{"compound": "molybdenum(IV) oxide (MoO2)", "space_group": "R3m, rhombohedral", "method": "r2SCAN+rVV10", "calculated least direct gap [eV]": 1.60}
{"compound": "Ni2O12Th7", "space_group": "P-3m1, trigonal", "method": "DFT-r2SCAN", "calculated least direct gap [eV]": 0.64}
{"compound": "Cd4SSeTe2", "space_group": "Pm, monoclinic", "method": "r2SCAN+rVV10", "density [g/cm³]": 5.55, "energy above competing phases [meV/atom]": 36, "cohesive energy [eV/atom]": 2.61}
{"compound": "CoMn2SiV4", "space_group": "R-3m, rhombohedral", "system": "(11-20) surface plane", "method": "DFT-r2SCAN", "work function [eV]": 4.42}
{"compound": "Ba4CdInPt4Zn2", "space_group": "P222, orthorhombic", "method": "DFT-PBEsol", "formation energy [eV/atom]": -0.57}
{"compound": "Cs2Nd2SSe3", "space_group": "R-3m, rhombohedral", "method": "DFT-HSE06", "remark": "4f levels left out", "calculated least direct gap [eV]": 2.62, "calculated band gap with spin-orbit coupling [eV]": 2.49}
{"compound": "monocalcium silicate perovskite", "space_group": "I4/mcm, tetragonal", "method": "G0W0 with the Bethe-Salpeter equation (from r2SCAN)", "calculated optical gap by G0W0 and the Bethe-Salpeter equation [eV]": 6.89, "energy of the lowest direct exciton by G0W0 and the Bethe-Salpeter equation [eV]": 6.89, "calculated binding energy of the exciton that the optical gap counts [eV]": 0.36}
{"compound": "BaSSeSn", "space_group": "P21/c, monoclinic", "method": "r2SCAN+rVV10", "volume [Å³/atom]": 31.1}
{"compound": "Li3Nb2VO6", "space_group": "Cmcm", "method": "DFT-r2SCAN", "bulk modulus [GPa]": 169}
{"compound": "RuTaTe2", "space_group": "P2/c, monoclinic", "method": "DFT-r2SCAN", "remark": "the magnetic order is undecided", "largest atomic moment [μB]": 0.31, "magnetisation [T]": 0.00, "size of the spin polarisation at Fermi level [%]": 0.00, "lead of parallel spins over the best other order [meV per magnetic atom]": -1}
{"compound": "CsMoS2", "space_group": "P-43m, cubic", "method": "DFT-r2SCAN", "density [g/cm³]": 2.64, "energy above competing phases [meV/atom]": 216, "cohesive energy [eV/atom]": 3.95}
{"compound": "Ga2MgTe4", "space_group": "I-4, tetragonal", "method": "r2SCAN+rVV10", "density [g/cm³]": 5.01, "energy above competing phases [meV/atom]": -5, "cohesive energy [eV/atom]": 3.13}
{"compound": "CdGe3Li6S4Se4Te2", "space_group": "P1, triclinic", "method": "DFT-r2SCAN", "volume [Å³/atom]": 23.9}
{"compound": "Sr8As2Te5", "space_group": "R-3m", "method": "r2SCAN+rVV10", "density [g/cm³]": 4.57, "cohesive energy [eV/atom]": 4.07}
{"compound": "AsCs3Mo12O40", "space_group": "I23, cubic", "method": "r2SCAN+U", "density [g/cm³]": 4.26, "energy above competing phases [meV/atom]": -16}
{"compound": "PtRh2Sn", "space_group": "R-3m, rhombohedral", "method": "DFT-r2SCAN", "bulk modulus [GPa]": 222}
{"compound": "BaSrPt", "space_group": "R-3m", "method": "rev-vdW-DF2", "density [g/cm³]": 5.76, "energy above competing phases [meV/atom]": 33, "states at Fermi level [per eV per atom]": 0.38}
{"compound": "O2SSeZr2", "space_group": "P4/nmm, tetragonal", "method": "r2SCAN+rVV10", "exfoliation energy [meV/Å²]": 25.3}
{"compound": "zircon-type BNbO4", "method": "r2SCAN, with faces that a learned potential relaxed and DFT didn't", "formation energy of a 5 nm particle, from slabs that a learned potential relaxed and DFT didn't [eV per atom]": -2.709}
{"compound": "Ag2ScInS4", "space_group": "I-4", "method": "r2SCAN+rVV10", "calculated least direct gap [eV]": 1.98}
{"compound": "AlOs2Ta", "space_group": "Fm-3m, cubic", "method": "DFT-r2SCAN", "shear modulus [GPa]": 163, "Young's modulus [GPa]": 412}
{"compound": "NaBaSnTaO6", "space_group": "P4/nmm", "method": "DFT-r2SCAN", "formation energy [eV/atom]": -2.66}
{"compound": "BiReO4", "space_group": "C2/c", "method": "DFT-r2SCAN", "formation energy [eV/atom]": -1.52}
{"compound": "Bi6Ca3Pb3Te16", "space_group": "R-3m, rhombohedral", "method": "r2SCAN+rVV10", "shear modulus [GPa]": 9, "Young's modulus [GPa]": 25}